With r2SCAN+rVV10, we obtain for SrGe2BrCl5 [Cm] a mean bond length at the Br site for 3-fold coordination of 2.819 Å and a mean bond length at the Cl site for 3-fold coordination of 2.788 Å.